trigonal CsKGe2Sb2 (P3m1, #156)
functional: r²SCAN
electron effective mass m*: 0.12 mₑ

tetragonal Pb2Mg2SSe3 (P4mm, #99)
functional: GGA-PBEsol
electron effective mass m*: 0.23 mₑ

orthorhombic BaCaZnP2 (Cmc21, #36)
functional: GGA-PBEsol
electron effective mass m*: 0.31 mₑ

tetragonal CsBe4As3 (P4/mmm, #123), +3% [001] uniaxial strain
functional: GLLB-SC
electron effective mass m*: 0.39 mₑ

orthorhombic In2O3 (Cmc21, #36), under biaxial strain of +1.5% in the (001) plane
functional: HSEsol
electron effective mass m*: 0.29 mₑ
experiment: unstrained In2O3 (Ia-3): electron mass = 0.3 m_e (density-of-states)

orthorhombic PbZn3Se3Te (Pmm2, #25)
functional: GGA-PBEsol
electron effective mass m*: 0.48 mₑ

orthorhombic MgCaSTe (Amm2, #38)
functional: vdW-DF-cx
electron effective mass m*: 0.21 mₑ

MgCdSSe (R3m), on the lattice of MgZnSSe
functional: GGA-PBEsol
electron effective mass m*: 0.17 mₑ

tetragonal KSrSb (P4/nmm, #129)
functional: TASK
electron effective mass m*: 0.83 mₑ

B8P6SbAs (Amm2), -3.6% uniaxial strain along [001]
functional: HSE
electron effective mass m*: 0.29 mₑ

orthorhombic Pb2ZnS2Se (Cmc21, #36), under biaxial strain of -1.5% in the (001) plane
functional: r²SCAN
electron effective mass m*: 0.39 mₑ

hexagonal Pb3S2Se (P63/mmc, #194)
functional: GGA-PBEsol
electron effective mass m*: 0.25 mₑ

tetragonal La2CdZnP2O2 (P-4m2, #115)
functional: HSE
electron effective mass m*: 0.27 mₑ

Mg5ZnSe5Te (P3)
functional: r²SCAN
electron effective mass m*: 0.21 mₑ

monoclinic C2ZnN2Se2 (P21/c, #14)
functional: rVV10
electron effective mass m*: 1.12 mₑ

AgGa2S3Cl (Cm)
functional: AK13
electron effective mass m*: 0.52 mₑ

monoclinic WAlO4 (C2/m, #12), +2.4% equibiaxial strain in (001), other strain components zero
functional: v2-sregTM
remark: doubtful
electron effective mass m*: 2.20 mₑ

trigonal Sr2NiF6 (P-3m1, #164)
functional: PBEsol+U
remark: doubtful
electron effective mass m*: 4.57 mₑ

cubic YCoZn4 (F-43m, #216), P = 2.5 GPa
functional: rSCAN
remark: doubtful: the gap is so narrow that the bands may be inverted
electron effective mass m*: 0.76 mₑ

tetragonal K2HgSnSe4 (I-42m, #121)
functional: HLE16
electron effective mass m*: 0.65 mₑ

Mo3S5Se (R3)
functional: rMS-RPBEl
electron effective mass m*: 0.68 mₑ

trigonal Sn2PtS6 (P-3m1, #164)
functional: rev-vdW-DF2
electron effective mass m*: 0.42 mₑ

Be2BO3H (R-3c), -3% biaxial strain in the (0001) plane
functional: mTASK
remark: doubtful
electron effective mass m*: 3.91 mₑ

tetragonal KLaSn2O6 (P4/mmm, #123), +1.2% [100] uniaxial strain
functional: SCAN
electron effective mass m*: 0.23 mₑ

triclinic Al3GaP4S12Se4 (P1, #1), under biaxial strain of -1% in the (001) plane
functional: r²SCAN
electron effective mass m*: 0.78 mₑ

monoclinic RbLiCuAs (P21/m, #11)
functional: GLLB-SC
electron effective mass m*: 0.43 mₑ

orthorhombic C2N2Te (Cmce, #64), P = 3 GPa
functional: HLE16
electron effective mass m*: 1.15 mₑ

monoclinic Te2SeSO8 (Cm, #8), +1% [010] uniaxial strain
functional: TASK
electron effective mass m*: 0.56 mₑ

hexagonal CaCdPH (P63mc, #186), under biaxial strain of +2% in the (0001) plane
functional: r²SCAN-L
remark: doubtful
electron effective mass m*: 0.52 mₑ

triclinic C7H7ClO4 (P-1, #2), P = 0.5 GPa
functional: DFT-LDA
remark: doubtful
electron effective mass m*: 6.78 mₑ

tetragonal TiGeO4 (P-4m2, #115)
functional: r²SCAN
electron effective mass m*: 0.40 mₑ

trigonal CaPb2Te3 (P-3m1, #164)
functional: GGA-PBEsol
electron effective mass m*: 0.16 mₑ